Simulation summary

Calculations on the reaction of HF with Ge(SiH3)(OH)2–SiH3 (model compound for SiGe) that cleaves the Ge–Si linkage in aqueous solution (associative pathway, 3 additional explicit waters, etchant concentration 1 mol/L) with r²SCAN-D4/SMD//B3LYP-D4 (remark: this method missed its lab check) yield a Gibbs energy of the reactant complex relative to the separated reactants (25 °C) of 9.9 kJ/mol, a Gibbs energy of the first intermediate relative to the separated reactants (adduct, 25 °C) of 46.0 kJ/mol, a Gibbs energy of the second transition state relative to the separated reactants (Ge-Si breaks, 25 °C) of 142.8 kJ/mol, a Gibbs energy of the second intermediate relative to the separated reactants (with the bond broken and a new group on the center, 25 °C) of 132.8 kJ/mol and a Gibbs energy of the product complex relative to the separated reactants (25 °C) of -18.4 kJ/mol.
With PBE0-D3(BJ)/SMD//B3LYP-D4, we obtain for the cleavage by aqueous HF of the Si–O bond in the PSG cluster model Si(OH)3-OPO(OH)2 (associative pathway, 3 additional explicit waters, etchant concentration 1 mol/L) (remark: this method missed its lab check) a Gibbs energy of the reactant complex relative to the separated reactants (25 °C) of -19.2 kJ/mol, a Gibbs energy of the first transition state relative to the separated reactants (Si-F forms and H transfer, 25 °C) of 21.8 kJ/mol, a Gibbs energy of the intermediate relative to the separated reactants (adduct, 25 °C) of -20.7 kJ/mol, a Gibbs energy of the second transition state relative to the separated reactants (Si-O breaks, 25 °C) of -6.5 kJ/mol and a Gibbs energy of the product complex relative to the separated reactants (25 °C) of -34.0 kJ/mol.
With LC-ωPBE-D3(BJ)/SMD//B3LYP-D4, we obtain for the oxidation of the Ge–Ge bond in the Ge model cluster GeH2(GeH3)-GeH3 by aqueous H2SO5 (microsolvated by 3 additional waters, 1 M etchant with its components preassociated, oxidation in a single step) (remark: this method missed its lab check) a Gibbs energy of the reactant complex relative to the separated reactants (25 °C) of 25.2 kJ/mol, a Gibbs energy of the transition state relative to the separated reactants (2 Ge-O bonds form, Ge-Ge breaks and O-O breaks, 25 °C) of 168.1 kJ/mol and a Gibbs energy of the product complex relative to the separated reactants (25 °C) of -358.4 kJ/mol.
With ωB97M-V/C-PCM//B3LYP-D4, we obtain for the aqueous cleavage of the Si-N bond of Si(NHSiH3)(NH2)2-NHSiH3 (a cluster model of silicon nitride) by HF2⁻ (3 further explicit waters, etchant at 1 mol/L, associative path) (remark: this method missed its lab check) a Gibbs energy of the reactant complex relative to the separated reactants (25 °C) of 37.6 kJ/mol, a Gibbs energy of the first transition state relative to the separated reactants (Si-F forms, 25 °C) of 48.4 kJ/mol, a Gibbs energy of the first intermediate relative to the separated reactants (adduct, 25 °C) of -12.6 kJ/mol, a Gibbs energy of the second transition state relative to the separated reactants (2 H transfers, 25 °C) of 50.0 kJ/mol, a Gibbs energy of the second intermediate relative to the separated reactants (adduct, 25 °C) of 47.9 kJ/mol and a Gibbs energy of the third intermediate relative to the separated reactants (adduct, 25 °C) of 53.3 kJ/mol.